formula; system; functional; remark; result
an O vacancy near the interface of Al2O3 on Ge(001); 6.0 Å into the amorphous Al2O3 from interface 2, the lower (001) face of Ge against Al2O3, at a site bonded to 3 Al; HSE06; one site in one model; "net spin moment (charge state 0) 0.00 μB; shortest distance across the vacancy, Al-Al (charge state 0) 2.83 Å"
a regular C-C bond with added N near the interface of SiO2 on the polar faces of 4H-SiC (model 4); 1.1 Å into the 4H-SiC from interface 1, the Si face, (0001), of 4H-SiC against SiO2; HSE06; "one site in one model; the defect moves or rebonds away from this site"; "net spin moment (charge state -1) 0.00 μB; length of the N atom's shortest bond, to H (charge state -1) 1.013 Å; intrinsic atomic orbital (IAO) charge of the N atom (charge state -1) -0.52 e"
one F atom on suspended graphene containing a double vacancy with its 4 rim C atoms replaced by O; at the transition state for permeation; r2SCAN+rVV10; the spin state depends on the k-mesh; net spin moment 0.80 μB
gallium substituted on the Sn sublattice and paired with a neighbouring S vacancy in free-standing 1T-SnS2 monolayer; -; HSE06; such sites, shapes and spins missed their lab check; "net spin moment (charge +2) 1 μB; distance from the Ga atom to its nearest neighbour, S (charge +2) 2.27 Å; Bader charge of the Ga atom (charge +2) 1.35 e; net spin moment (charge +1) 0.0 μB; distance from the Ga atom to its nearest neighbour, S (charge +1) 2.30 Å; Bader charge of the Ga atom (charge +1) 1.38 e"